Calculated properties

- *SiH<sub>3</sub>F → *SiH<sub>3</sub> + *F on C54-TiSi<sub>2</sub>(111) (Si-terminated): rev-vdW-DF2 (remark: the saddle has no imaginary mode on a rigid slab) transition-state F–Si bond length for the bond being broken 2.38 Å, transition-state net Bader charge of the adsorbate -0.92 e, ΔZPE‡ (forward) -0.01 eV
- SiCl<sub>2</sub>F<sub>2</sub>(ads) → SiCl<sub>2</sub>F(ads) + F(ads) on Si-terminated CoSi<sub>2</sub>(111): rev-vdW-DF2 transition-state F–Si bond length for the bond being broken 1.70 Å, ν<sub>imag</sub> of the transition state (magnitude, slab frozen) 123 1/cm, transition-state net Bader charge of the adsorbate -0.37 e, ΔZPE‡ (forward) -0.04 eV
- decomposition of surface-bound SiF to F* and Si* on Si-terminated NiSi<sub>2</sub> (111): rev-vdW-DF2 transition-state F–Si bond length for the bond being broken 1.84 Å, ν<sub>imag</sub> of the transition state (magnitude, slab frozen) 145 1/cm, transition-state net Bader charge of the adsorbate -0.25 e, ΔZPE‡ (forward) -0.03 eV